K2SeBr2F4 in I4/mmm
functional: r2SCAN meta-GGA
electron DOS effective mass: 5.3 m0
300 K effective density of conduction-band states N_C: 3.1e+20 per cm³
energy separation to the next conduction band: 2.24 eV
m_h: 0.66 m0
hole DOS mass m_dh: 6.4 m0
effective density of states in the valence band at 300 K: 4.1e+20 per cm³